Computed values

At the r2SCAN+U shifted to the HSE06 gap level, tavorite vanadium fluorophosphate shows a refractive index at 589 nm (at 58° from a) of 1.81, a refractive index at 589 nm (along b) of 1.98 and a refractive index at 589 nm (at 30° from c) of 2.26.